| Crystal | Space group | Theory | Atomic volume [A^3/atom] |
|---|---|---|---|
| ZrTiO4 | P2/c | GGA-PBE | 13.2 |